Simulation summary

orthorhombic Ni1 V5 [Cmmm], lattice parameters set to V$_5$Pt values
functional: r2SCAN meta-GGA
density of states within about 0.2 eV of the Fermi level: 1.162 states/eV per atom

cubic Lu3 Zr1 [Pm$\bar{3}$m]
functional: rev-vdW-DF2
density of states within about 0.2 eV of the Fermi level: 1.325 states/eV per atom

trigonal Pt1 Rh2 W3 [P3m1]
functional: DFT-LDA
density of states within about 0.2 eV of the Fermi level: 0.907 states/eV per atom

tetragonal Al5 Co1 Y1 [P4/mmm]
functional: r²SCAN-L
density of states within about 0.2 eV of the Fermi level: 0.277 states/eV per atom